{"compound": "Si(110) covered with hydrogen except at the reacting site", "system": "band of the rock of CH3 bonded to Si (mixed with the wag of SiH2 bonded to C and Si; the higher in wavenumber of 2 such; 2 modes per cell) at the reacting site before the step SiH2CH3* → SiH* + CH4(g) (at two bonded surface atoms (Si-SiH2CH3 and Si-H)), 1.3 nm² supercell", "method": "r²SCAN+rVV10", "remark": "not checked against measurements; this method's intensities are noisy on Si and Ge, and weak ones by twofold or more", "IR band intensity per simulation cell (electric field along the surface normal) [km/mol]": 100}
{"compound": "α-cristobalite SiO2(101) with 4.9 single silanols per nm²", "system": "band of the O-H stretch of weakly hydrogen-bonded OH bonded to Ga and Si (one mode per cell) at the reacting site after the step O-H* + GaMe3 → O-GaMe2* + CH4, 1.6 nm² cell", "method": "PBEsol", "remark": "not checked against measurements; the product may have lower forms; rough, from few k-points", "in-plane infrared intensity Ix + Iy per cell [km/mol]": 20}